Calculated properties

At the transition-state theory on optB88-vdW//r2SCAN+rVV10 (no better than guessing on published processes) level, the initial uptake of isopropoxodimethylaluminium after the inhibitor acetic acid (100 Pa; a layer with a one-molecule gap in each cell wherever it stays) on clean copper (111) versus OH-terminated amorphous Al₂O₃ (7.2 OH/nm²) (precursor at 10 Pa) (remark: r2SCAN+rVV10 missed its lab check on sticking probabilities; first steps on ideal surfaces, not a film's selectivity; one patch of a glass that a learned potential made; the limits are for a further step that takes 1 s or no time; the slab has a lower form; this approach missed its lab check on selectivity; uptake on Al2O3 may be too low; uptake on Cu(111) may be too low) shows a lower limit of the common logarithm of the Cu(111)-to-Al₂O₃ uptake-rate ratio at 150 °C of 0.0 and a maximum log10 ratio of uptake rates, Cu(111) over Al₂O₃, at 150 °C (upper bound) of 6.4.